DFT results

Q: What does DFT (r2SCAN) give for a dilute Si impurity in θ-tantalum(III) nitride (remark: it replaces Ta; with a chemical potential of -1.59 eV for the replaced atom)?
A: The impurity solution energy relative to its pure element is 2.87 eV.

Task: estimate the DFT (r2SCAN) result for TaV2B6(0001) surface (space group No. 191) (outermost layer TaV2, subsurface 6 B).
Answer: WF 4.7 eV

Q: What does r2SCAN+rVV10 with HSE06 band edges give for interstitial H in GeSb2Te4 (space group R3m) (in the growth that favours it most) (remark: further charges may be stable)?
A: The formation energy for EF in the middle of the band gap is 1.57 eV.

Task: estimate the r2SCAN with HSE06 band edges result for substitutional B on the Ga site in monoclinic gallium sesquioxide (Wyckoff 4i, at 0.09 0 0.29 in direct coordinates).
Answer: luminescence band width at 300 K for capture of an electron by the defect with charge +1 0.76 eV

Task: estimate the r2SCAN with HSE06 band edges result for ordered ZnSe0.5S0.5 (space group No. 160).
Answer: p-type Fermi-level pinning energy relative to the valence band maximum -0.48 eV and n-type doping limit (E_CBM − EF) -0.05 eV

Task: estimate the r2SCAN with HSE06 band edges result for substitutional La on the Ca site in Li4Ca(BO3)2 (space group No. 58) (remark: further charges may be stable).
Answer: (+1/−1) CTL above the VBM 5.73 eV and (+1/−1) CTL below the CBM 0.95 eV

Q: What does DFT (r2SCAN) give for a random alloy of Cu2Si0.5Ge0.5Se3 (space group Cc)?
A: The mixing energy is 0.4 meV/atom, the regular-solution interaction parameter is 0.009 eV per shared site, the density is 5.43 g/cm^3 and the relative volume deviation from Vegard's law is 0.0 %.

Task: estimate the r2SCAN with HSE06 band edges result for interstitial Na in diamond-cubic Ge (space group Fd-3m).
Answer: (+1/0) CTL above the VBM 0.76 eV and (+1/0) CTL below the CBM 0.00 eV

Task: estimate the DD-RSH-CAM result for substitutional F on the S site in Sb2S3 (diantimony trisulfide) (space group No. 12) (Wyckoff 4i, at 0.43 0 0.15 in direct coordinates).
Answer: (+1/−1) CTL above the VBM 1.45 eV and (+1/−1) CTL below the CBM 0.39 eV

Q: What does DFT (r2SCAN) give for a neutral Ca vacancy in Ca2Ir3Al9 (space group No. 63) (at the Ca-rich extreme)?
A: The defect formation energy is 2.5 eV.

Q: What does DFT (r2SCAN) give for Ti vacancy diffusion in SrTiO3 (strontium titanium trioxide) (tetragonal, 4- charge state) (remark: The elastic band doubled back on itself, so its highest point may not be the hop's lowest saddle; r2SCAN's structures in the smaller cell weren't those of the larger; not checked against measurements)?
A: The single-hop diffusion barrier at the shortest hop distance of 3.90 Å is 5.09 eV.

Task: estimate the r2SCAN+rVV10 with HSE06 band edges result for substitutional O on the As site in chalcopyrite cadmium germanium diarsenide (space group No. 122) (Δμ at the growth limit of lowest defect ΔHf).
Answer: formation energy at the VBM for charge state +1 1.40 eV, formation energy at the VBM for charge state 0 1.67 eV and formation energy at the VBM for charge state -1 2.01 eV

Task: estimate the DFT (r2SCAN) result for a complex of a Ga vacancy and substitutional S on the As site in zinc-blende gallium monoarsenide.
Answer: E_rel (lowest found at r = 4.7 Å, q = -2, zero at the nearest pair) 0.67 eV

Task: estimate the hybrid DFT (HSE06) result for Mg on Hf's site next to interstitial H in HfO2 (space group Pca21) (remark: the host may rearrange around Mg_Hf–H_i(+1)).
Answer: metastable (+1/0) CTL above the VBM 1.16 eV and metastable (+1/0) CTL below the CBM 4.92 eV

Q: What does r2SCAN with HSE06 band edges give for Sr vacancy in Sr2Bi2O2S3 (space group C2/m)?
A: The luminescence band width at 300 K for capture of an electron by the defect with charge +4 is 0.40 eV.

Task: estimate the r2SCAN+rVV10 result for Bi2OSe2(0 0 1) surface (space group No. 129) (outermost layer Se, subsurface Bi).
Answer: energy of occupied surface states above the valence band maximum 0.19 eV and isotropic surface stress f (tensile positive) 0.9 N/m